Computed values

r²SCAN+rVV10 on rescaled r²SCAN geometries gives migration of the C interstitial in N3 Ta4 (space group I4/mmm) (on the way C takes a site of N and pushes that atom out) (remark: not checked against measurements; a lower path may have been missed) a classical (001) in-plane migration barrier (no ZPE) of 4.31 eV and an Em in the (001) plane (incl. r2SCAN ZPE) of 4.28 eV.